{"compound": "orthorhombic GeSiCSn", "space_group": "#25", "method": "optB88-vdW", "formation energy [eV/atom]": 0.4}
{"compound": "β-Si3N4", "space_group": "#176", "system": "-1% isotropic strain within the (10-10) plane", "method": "GFN1-xTB (tight binding)", "hole mass (harmonic mean over directions) [m_e]": 1.711, "energy relative to the unstrained cell [meV/atom]": 2.479, "mean in-plane stress, positive in tension [GPa]": -3.537}